Computed values

Crystal  Symmetry  Theory  Result
K₂Ge₄O₇  P3̄m1  r²SCAN  cell volume per atom 16.2 Å3/atom
KTl₂F₈  C2/m  r2SCAN shifted to the HSE06 gap  static refractive index n(0) 1.68; high-frequency dielectric constant 2.83; RI at 589 nm 1.73; optical birefringence (λ → ∞) 0.220; birefringence at 589 nm 0.272; Abbe coefficient 17
Zr₄TaRu₅  P4/mmm  r²SCAN  absorption cross section per unit volume of a small sphere in water from 400 to 700 nm 9.6 μm²/μm³; absorption cross section per unit volume of a small sphere in water from 700 to 1350 nm 5.1 μm²/μm³
Ti₂NiPdAu₂Al₂  P4̄m2  r²SCAN  5d orbital population per Au atom (occupied states) 9.5; occupied Au 5d band center relative to the Fermi level -5.90 eV; 3p orbital population per Al atom (occupied states) 2.7; occupied Al 3p band center relative to the Fermi level -3.75 eV
H₄B₂O₄ (bis-boronic acid)  P2₁/c  r2SCAN with spin–orbit coupling  spin-splitting energy ΔE (VB) 0.00 meV; linear-in-k valence-band spin-splitting parameter 0.00 eV Å; CB spin splitting 0.00 meV; conduction band spin splitting parameter α_c 0.00 eV Å
Ru₂TaAl  P4/mmm  r²SCAN  Ru 4d projected DOS at the Fermi level (states/eV per Ru atom) 0.068; Ta 5d projected DOS at the Fermi level (states/eV per Ta atom) 0.093; Al 3p projected DOS at the Fermi level (states/eV per Al atom) 0.017
Sc₂TiNbGe₂  P4̄m2  r²SCAN  calculated E_g 0.00 eV
C₉H₁₀BrNO₄S  P1̄  r2SCAN+rVV10  2p orbital population per C atom (occupied states) 2.7; occupied C 2p band center relative to the valence band maximum -4.82 eV; 1s orbital population per H atom (occupied states) 0.6; occupied H 1s band center relative to the valence band maximum -5.44 eV; 2p orbital population per O atom (occupied states) 4.6; occupied O 2p band center relative to the valence band maximum -3.47 eV